Computed values

[r²SCAN + Landauer transport] solute nitrogen at the asymmetric Σ75 (3 4̄ 0)/(2 1̄1 10) interface between two body-centred cubic molybdenum grains misoriented by 52.2°, lowest arrangement found, 5.37 solute atoms per nm² (remark: this method missed its lab check on pure metals' clean boundaries): specific resistance added to the clean boundary's = 0.217 fΩ m², specific resistance = 1.16 fΩ m², mean electron reflection probability (incident from the (3 -4 0) grain) = 58.1 %, mean electron reflection probability (incident from the (2 -11 10) grain) = 57.4 %, Landauer conductance per area = 0.4973 ×10¹⁵ S/m²
[r²SCAN + Landauer transport] O at the Σ11 (113)[11̄0] STGB in fcc Ir, substituting for Ir, 2.72 solute atoms per nm² (remark: this method missed its lab check on pure metals' clean boundaries): specific resistance added to the clean boundary's = 0.181 fΩ m², specific resistance = 0.468 fΩ m², mean electron reflection probability = 48.8 %, Landauer conductance per area = 1.043 ×10¹⁵ S/m²
[LAK + Landauer transport] S interstitial at the asymmetric 70° (10 6̄ 4̄ 1)/(8 6̄ 2̄ 9̄) grain boundary in hcp Ru, site ranked 1 of 76 from the most stable by a learned potential, 0.99 solute atoms per nm² (remark: the same calculation in r2SCAN missed its lab check on pure metals' clean boundaries): specific resistance added to the clean boundary's = 0.034 fΩ m², specific resistance = 0.799 fΩ m², mean electron reflection probability (incident from the (10 -6 -4 1) grain) = 53.0 %, mean electron reflection probability (incident from the (8 -6 -2 -9) grain) = 58.6 %, Landauer conductance per area = 0.6985 ×10¹⁵ S/m²
[r²SCAN + Landauer transport] Zn at the Σ17 (410)[001] symmetric tilt grain boundary in fcc Cu, substituting for Cu, 3.79 solute atoms per nm² (remark: this method missed its lab check on pure metals' clean boundaries; may not be converged): specific resistance added to the clean boundary's = -0.014 fΩ m², specific resistance = 0.115 fΩ m², mean electron reflection probability = 11.6 %, Landauer conductance per area = 1.005 ×10¹⁵ S/m²